Calculated properties

## bare (110)-oriented molybdenum surface, Cl atom (bonded to Al, and to 2 Mo of the surface) of intact adsorbed AlMeCl2, adsorbed at a surface density of 0.89 × 10¹⁴ per cm²
r2SCAN on r2SCAN+rVV10 geometries results
remark: at best metastable, as a reacted form is lower
Cl Bader charge (ground state): -0.75 e
Q_Bader of Cl (final state, incl. core-hole charge): -0.15 e
core-hole-induced increase in the adsorbate's Bader electron count (overestimates CT): 0.61

## WC in P-6m2, no. 187, Cl bound to the W vacancy, Cl environment: 5 W + 5 C, off-lattice host C
r2SCAN results
q_Bader(Cl): -0.73 e
Cl Bader volume: 13.8 Å^3

## Ti2N in P42/mnm, no. 136, Cl bound to the N vacancy, Cl coordinated by 6 Ti
r2SCAN results
q_Bader(Cl): -1.55 e
Cl Bader volume: 17.1 Å^3

## θ-TaN(0001), with a full layer of NH in the places of the next N, Cl atom (in Cl3Ta; bonded to Ta; accepting an H bond from N; Cl-Ta 2.39 Å; one of 2 alike) of the adsorbed product of the step N-TaCl4* + H → N-TaCl3* + HCl (earlier: TaCl5 binds at N-H and loses Cl as HCl), coverage 1.12 per nm²
r2SCAN on r2SCAN+rVV10 geometries results
remark: an idealized termination; the program warned about the relaxation's electronic state; the product may have lower forms
Cl Bader charge (ground state): -0.62 e
Q_Bader of Cl (final state, incl. core-hole charge): 0.03 e
core-hole-induced increase in the adsorbate's Bader electron count (overestimates CT): 0.59

## W(110) with half a monolayer of O adsorbed at three-fold hollows in a (2×1) pattern, Cl atom (bonded to 3 W of the surface) of reacted MoO2Cl2 (split into ClMoO2 (on W) and Cl (on W)), adsorbed at a surface density of 0.88 × 10¹⁴ per cm²
r2SCAN on r2SCAN+rVV10 geometries results
remark: other products may be lower
Cl Bader charge (ground state): -0.53 e
Q_Bader of Cl (final state, incl. core-hole charge): -0.03 e
core-hole-induced increase in the adsorbate's Bader electron count (overestimates CT): 0.58

## bare (0001)-oriented ruthenium surface, Cl atom (bonded to Al, and to Ru of the surface; one of 2 alike) of intact adsorbed AlMeCl2, adsorbed at a surface density of 0.99 × 10¹⁴ per cm²
r2SCAN on r2SCAN+rVV10 geometries results
remark: at best metastable, as a reacted form is lower
Cl Bader charge (ground state): -0.69 e
Q_Bader of Cl (final state, incl. core-hole charge): -0.09 e
core-hole-induced increase in the adsorbate's Bader electron count (overestimates CT): 0.55

## bare (100)-oriented copper surface, Cl atom (bonded to Mo) of intact adsorbed MoO2Cl2, adsorbed at a surface density of 0.99 × 10¹⁴ per cm²
r2SCAN on r2SCAN+rVV10 geometries results
remark: at best metastable, as a reacted form is lower
Cl Bader charge (ground state): -0.50 e

## fluorinated (-111) surface of monoclinic HfO2 with 18.3 F atoms per nm², Cl atom (bonded to Mo; one of 4 alike) of intact adsorbed MoOCl4, adsorbed at a surface density of 0.76 × 10¹⁴ per cm²
r2SCAN on r2SCAN+rVV10 geometries results
remark: the surface is metastable, as it has a lower form
Cl Bader charge (ground state): -0.42 e
Q_Bader of Cl (final state, incl. core-hole charge): 0.12 e
core-hole-induced increase in the adsorbate's Bader electron count (overestimates CT): 0.05
initial-state ΔBE(Cl 2p3/2) range across like atoms (max − min): 0.15 eV

## hydroxylated α-Al2O3(1-102), with 4.1 terminal OH and 4.1 bridging OH per nm², Cl atom (bonded to Al of the surface; accepting 2 H bonds from O) of reacted SiCl4 (split into Cl3Si (on O) and Cl (on Al)), coverage 0.82 per nm²
r2SCAN on r2SCAN+rVV10 geometries results
remark: other products may be lower
Cl Bader charge (ground state): -0.74 e
Q_Bader of Cl (final state, incl. core-hole charge): 0.02 e
core-hole-induced increase in the adsorbate's Bader electron count (overestimates CT): 0.19

## NbAl3 in I4/mmm, no. 139, Cl bound to the Al vacancy, minimum-energy Al position, Cl coordination: 4 Nb + 8 Al
r2SCAN results
q_Bader(Cl): -0.93 e
Cl Bader volume: 17.8 Å^3